DFT results

* YCrMoN4 in Imm2: DFT-r2SCAN enthalpy of formation -0.93 eV atom⁻¹
* MoB2O6 in P1, No. 1: DFT-HSE06 calculated band-gap energy 4.05 eV
* V2SiS4 in Fd-3m, No. 227: DFT-HSE06 calculated min. direct gap 1.71 eV
* MgCaO2 in Pmmn, No. 59: DFT-r2SCAN K_0 136 GPa
* Co9Ta2Ti in P4/mmm, No. 123: DFT-r2SCAN enthalpy of formation -0.10 eV atom⁻¹
* CdOI2 in R3m: r²SCAN+rVV10 atomic volume 26.6 Å³/atom
* TbBa5Te3 in I4/mmm, No. 139: DFT-r2SCAN enthalpy of formation -1.38 eV atom⁻¹
* Li4O3 in Pnma, No. 62: DFT-r2SCAN enthalpy of formation -1.64 eV atom⁻¹
* Al2S3 in R3m, No. 160: r²SCAN+rVV10 atomic volume 19.5 Å³/atom
* Cr2GeC in P63/mmc, (10-12) surface, no spin: DFT-PBEsol work function 4.25 eV
* NbGaTe3 in P-3, No. 147: r²SCAN+rVV10 atomic volume 29.2 Å³/atom
* Mo2BaO7 in P-1, No. 2: DFT-r2SCAN volumetric mass density 4.77 g/cm3, energy relative to competing phases 14 meV per atom, cohesive energy (E_coh) 5.79 eV atom⁻¹
* S6O18 in R-3, No. 148: r²SCAN+D4 calculated min. direct gap 6.21 eV
* (0001) Pt10Co27Cr3 surface in P-6m2, No. 187: DFT-r2SCAN specific surface energy 2.09 J/m^2
* NaCu2ScF8 in C2/m: r²SCAN+U (remark: the magnetic order is undecided) net magnetic moment μ 0.00 μB/atom
* (10-10) Ti3Se4 surface in P63/m, No. 176: DFT-r2SCAN specific surface energy 0.61 J/m^2
* CaMgMo2N4 in P-3m1: DFT-HSE06 calculated min. direct gap 1.94 eV
* Mn2TaC2 in R-3m, No. 166: DFT-PBEsol enthalpy of formation -0.21 eV atom⁻¹
* stibnite-type BiSbSe3: r²SCAN+rVV10 volumetric mass density 6.73 g/cm3, energy relative to competing phases 5 meV per atom, cohesive energy (E_coh) 3.05 eV atom⁻¹
* Be7BP3 in P2221, No. 17: DFT-r2SCAN net magnetic moment μ 0.00 μB/atom
* HP-clinoenstatite MgSiO3: DD-r²SCANH calculated band-gap energy 8.89 eV; vs observed: MgSiO3 (enstatite, Pbca): band gap 8.8 eV (300 K, normal-incidence specular reflectance)
* SnCr2Se5 in Pca21, No. 29: r²SCAN+rVV10 volumetric mass density 5.75 g/cm3, energy relative to competing phases 15 meV per atom, cohesive energy (E_coh) 3.73 eV atom⁻¹
* Ni2NbHf in C2/m, No. 12: DFT-r2SCAN atomic volume 15.2 Å³/atom
* Ga6CoO in R-3m, No. 166: DFT-r2SCAN atomic volume 18.1 Å³/atom